Within r²SCAN, VGd$_{16}$Si$_{7}$O$_{40}$ (P1) (remark: the magnetic order is undecided) is found to have a net magnetic moment of 0.02 μB/atom.

SnSi$_{23}$O$_{48}$ (C2) was studied in r²SCAN, where its volume equals 12.8 Å³/atom.

Ti$_{25}$Hf$_{8}$Si$_{15}$ (I422) was studied in r²SCAN, where its bulk modulus equals 143 GPa.

Ge$_{31}$NbTe$_{8}$Se$_{24}$ (R3m) was studied in r²SCAN+rVV10, where its volume equals 24.3 Å³/atom.